DFT results

Mo₃S₇Cl₄ (space group P2₁/c)
functional: r2SCAN+rVV10
formation energy per atom: -0.87 eV/atom

BaCuCrSe3 (space group Cmcm)
functional: r2SCAN
Cu–Se nearest-neighbor distance: 2.40 angstrom
Cr–Se nearest-neighbor distance: 2.65 angstrom
Ba–Se nearest-neighbor distance: 3.26 angstrom

CuAuZnAl (space group F-43m)
functional: r2SCAN
formation energy per atom: -0.21 eV/atom

Cu₃O₂(BO₃) (space group P2₁/c)
functional: r2SCAN
distance to the convex hull: 24 meV atom⁻¹
cohesive energy: 4.78 eV/atom
mass density: 5.18 g/cc

ZrPd₄Al₃ (space group R-3m)
functional: r2SCAN
(ρλ)_max (worst transport axis): 11.1 ×10⁻¹⁶ Ω m²

Pd7Ga2Sn (space group I4/mmm), 119Sn Mössbauer spectrum
functional: r2SCAN
δ(Sn) relative to CaSnO₃ or SnO₂: 1.58 mm/s
Sn Mössbauer ΔEQ: 0.27 mm/s
Sn-site Vzz: -3.23 ×10²¹ V/m²
asymmetry parameter of the electric field gradient at Sn: 0.00

La₃Y₇ (space group C2/m)
functional: r2SCAN
volume dependence of the magnetic moment, ∂ln m/∂ln V: 6.86
K: 32.1 GPa

Ti4GePN2 (space group P-6m2)
functional: r2SCAN
hyperbolic spectral bandwidth Δ(ħω): 0.00 eV
mean imaginary part of the interband dielectric function from 800 to 2500 nm: 38

NaVMo₂O₈ (space group C2/m)
functional: HSE06
calculated band gap: 2.30 eV

ordered IrSn₀.₇₅Si₀.₂₅ (space group Pm)
functional: r2SCAN
shear modulus of elasticity: 58.6 GPa
elastic modulus: 157 GPa
Poisson's ratio ν: 0.34
mass density: 13.2 g/cc
K: 156 GPa
universal elastic anisotropy index: 1.4

Na3Ca2RuO6 (space group C2/m)
functional: r2SCAN
AFM–PM transition temperature TN: 15 K
MFA critical temperature Tc: 22 K
Weiss temperature: -31 K
magnon energy bandwidth: 4.7 meV
spin-wave velocity vsw (maximum): 3.1 km s⁻¹
slowest spin-wave velocity vsw: 0.89 km s⁻¹

CuAlI₂Br₂ (space group C2)
functional: r2SCAN+rVV10
electron effective mass along a direction 5° from the reciprocal axis c*: 0.33 m0
electron effective mass along the b axis: 0.38 m0
electron effective mass in a direction tilted 5 degrees from the a axis: 0.43 m0

Y₃Pd₄Ga₂ (space group C2/m)
functional: r2SCAN
Pd–Ga nearest-neighbor distance: 2.50 angstrom
Y–Pd nearest-neighbor distance: 2.92 angstrom

Fe₂Ni₅ (space group C2/c)
functional: r2SCAN
magnetic moment on the iron atom: 3.08 μ_B

Rb₂VI₄Cl₂ (space group C2/m)
functional: r2SCAN+U+rVV10
formation energy per atom: -1.25 eV/atom

C₂H₉AgN₂O₂ (space group P2₁/c)
functional: r2SCAN+rVV10 shifted to the HSE06 gap
n∞: 1.68
optical dielectric constant: 2.82
real refractive index (589 nm): 1.71
zero-frequency electronic birefringence Δn(0): 0.149
optical anisotropy Δn (589 nm): 0.168
Vd: 37

Ba₆P₃N (space group R-3)
functional: r2SCAN+rVV10
P-site Vzz: 1.49 ×10²¹ V/m²
asymmetry parameter of the electric field gradient at P: 0.64

Ba2Au4Ge3Si (space group P-4m2)
functional: r2SCAN
average Bader volume per Ba atom: 24.9 Å^3
average Bader volume per Au atom: 24.9 Å^3
average Bader volume per Ge atom: 19.1 Å^3
average Bader volume per Si atom: 17.7 Å^3

Sc₄RuRh (space group P4/mmm)
functional: r2SCAN
V/N: 19.9 A^3/atom

Ca₂Pt₄SnSi₃ (space group P-4m2)
functional: r2SCAN
formation energy per atom: -0.93 eV/atom

La6IrP2S3 (space group C2/m)
functional: r2SCAN+rVV10
(ρλ)_max (worst transport axis): 74.0 ×10⁻¹⁶ Ω m²

Sn₂Si₂O₇ (space group P-1)
functional: r2SCAN shifted to the HSE06 gap
optical absorption edge at 1 μm⁻¹ (direct transitions only): 4.16 eV
calculated absorption onset energy minus bandgap: 0.14 eV
optical absorption edge at 10 μm⁻¹ (direct transitions only): 4.65 eV
α at 589 nm (direct transitions only): 0.00 per μm
ideal solar cell efficiency for a 0.5 μm thick absorber with direct absorption only: 0.0 %

La₂SnSi₂ (space group P4/mbm)
functional: r2SCAN
La-site Vzz: 10.6 ×10²¹ V/m²
asymmetry parameter of the electric field gradient at La: 0.34
magnitude of the La quadrupole coupling constant: 52.9 MHz
highest nuclear quadrupole resonance frequency of lanthanum: 11.2 MHz
Sn-site Vzz: -23.1 ×10²¹ V/m²
asymmetry parameter of the electric field gradient at Sn: 0.00

MnPdPtIn (space group I-4m2)
functional: r2SCAN
(ρλ)_max (worst transport axis): 22.2 ×10⁻¹⁶ Ω m²

BaScMg₄ (space group F-43m)
functional: r2SCAN
formation energy per atom: 0.03 eV/atom

Pb5ZrTi4O15 (space group Cmm2)
functional: r2SCAN
elastic stiffness constant C44: 50.9 GPa
elastic stiffness constant C55: 50.6 GPa
elastic stiffness constant C66: 66.2 GPa

CrSn(SO₄)₂ (space group C2/m)
functional: r2SCAN+U
formation energy per atom: -1.59 eV/atom

BiPd₂Se₃ (space group P-3m1)
functional: r2SCAN
imaginary dielectric function ε2 (interband only) at 0.5 eV: 65
imaginary dielectric function ε2 (interband only) at 0.75 eV: 42
imaginary dielectric function ε2 (interband only) at 1 eV: 38
imaginary dielectric function ε2 (interband only) at 1.25 eV: 36
imaginary dielectric function ε2 (interband only) at 1.5 eV: 30
imaginary dielectric function ε2 (interband only) at 2 eV: 20

SrBiBS₄ (space group C2/m)
functional: r2SCAN+rVV10
average Sr Bader charge: 1.59 e
average Bi Bader charge: 1.30 e
average B Bader charge: 1.81 e
average S Bader charge: -1.18 e

TiNb₆Mo₅ (space group Cmmm)
functional: r2SCAN
Ti 3d electron count per atom (filled states): 2.8
normalized first moment of the occupied Ti 3d projected density of states about EF: -1.30 eV
Nb 4d electron count per atom (filled states): 4.2
normalized first moment of the occupied Nb 4d projected density of states about EF: -1.98 eV
Mo 4d electron count per atom (filled states): 5.3
normalized first moment of the occupied Mo 4d projected density of states about EF: -1.94 eV

TaNi₈Rh₆ (space group P-1)
functional: r2SCAN
magnetic moment on the tantalum atom: -0.17 μ_B

Y3In2Al (space group P4/mmm)
functional: r2SCAN
unscreened intraband plasma energy: 3.57 eV
smallest eigenvalue of the unscreened plasma frequency tensor: 3.00 eV
lowest plasmon energy: 12.75 eV
plasmonic figure of merit −ε′/ε″ at 633 nm: 0.17
solar absorptance of an opaque sample: 40 %
daylight transmittance of a 10 nm film: 18 %